Calculated properties

Formula, Symmetry, Case, Functional, Remark, Density of states within about 0.4 eV of the Fermi level [states/eV per atom]
Sc3Sb2Te, P63/mmc, "Cl dopant on a Te site (Cl_Te), 1 of 6 replaced", HSE06 hybrid DFT, -, 0.358
Hf6PtTe2, P31m, "neutral missing Te atom (V_Te), 27 atoms/cell", OFR2, -, 0.724
WMo5Ir4Pt2, Pmm2, "neutral Pt on the Mo site (Pt_Mo) (site 3 of 5), 48 atoms/cell", MS-B86bl, -, 0.594
Pd2Au5Zn, Pbam, -, DFT-LDA, -, 0.294
SrAg3Ga, I4mm, -, DFT (PBEsol), -, 0.455
SrFe2P4, I4/mmm, -, HSE06 hybrid DFT, -, 0.390
Ti5Se4, I4/m, "Nb substituting for Ti (7-fold site), 1 in 15", HSEsol, -, 0.512
SrAuF4, I4/mcm, "neutral Au self-interstitial (Au_i), 24 atoms/cell", r2SCAN+SOC, -, 0.297
Ag4Al3, R3m, "neutral Ag self-interstitial (Ag_i), 28 atoms/cell", r2SCAN-L, doubtful, 0.253
Ti4IrRh, P4/mmm, -, DFT-LDA, -, 0.622
Ti2AlN MAX phase, -, -, rMS-RPBEl, -, 0.420
Ta2MoN3, P-6m2, "P dopant on a N site (P_N) (next to 6 Ta), 1 of 12 replaced", HSE06 hybrid DFT, -, 0.243